According to transition-state theory with Eckart tunneling on r2SCAN-D4//ωB97X-D3(BJ), the protolytic elimination of C2H6 from Ga(C2H5)I2 + HI to form GaI3 in the gas phase (remark: the same calculation in ωB97M-V missed its lab check on rates) has a log10 of the rate constant in cm³ molecule⁻¹ s⁻¹ (100 °C, high-pressure limit) of -18.2, a log10 of the rate constant in cm³ molecule⁻¹ s⁻¹ (200 °C, high-pressure limit) of -17.4, a log10 of the rate constant in cm³ molecule⁻¹ s⁻¹ (300 °C, high-pressure limit) of -16.7 and a log10 of the rate constant in cm³ molecule⁻¹ s⁻¹ (400 °C, high-pressure limit) of -16.3. At the DD-PBE0 on HSE06 geometries level, a defect pair of zinc on the tin site and zinc on the tin site (Zn_{Sn}–Zn_{Sn}) in rutile tin dioxide (-3 charge state, S = 1/2, symmetry close to Cs) shows a net spin on all the O atoms of 1.01 electrons, a net spin on all the Sn atoms of -0.01 electrons and a net spin on all the Zn atoms of 0.00 electrons.